First-principles data

Within GW (G0W0 from r²SCAN), K2NbSbO6 in Fm-3m is found to have a theoretical E_g (direct) of 4.355 eV.
Al6N2P3As in P3m1 was studied in BEEF-vdW, where its mean atomic volume equals 17.6 Å³/atom.
Within r2SCAN meta-GGA, Pb2SSe2Te in P3m1 is found to have an average DOS within approximately ±0.2 eV of the Fermi level of 0.180 states/eV per atom.
the magnesium zinc sulfide MgZn2S3 in P3m1 was studied in HSE06 hybrid DFT, where its theoretical E_g (direct) equals 3.513 eV.
Within PET-OMat-S (machine-learned potential), Ba2Sr2Mg4Si3Ge in I4mm is found to have a bulk modulus B_0 of 36 GPa.
SrBiAsO6 in P312 was studied in r²SCAN+D3(BJ), where its mean atomic volume equals 14.1 Å³/atom.
Within DFT-LDA, TaF4 in I4/mmm (-1% biaxial strain in the (001) plane) is found to have an average DOS within approximately ±0.2 eV of the Fermi level of 0.531 states/eV per atom, an E_strain of 3.973 meV atom⁻¹ and an average in-plane normal stress (+ tensile, − compressive) of -4.409 GPa.
intermetallic BaAuPb3 in I4mm was studied in HSE06 hybrid DFT, where its formation enthalpy equals -0.43 eV per atom.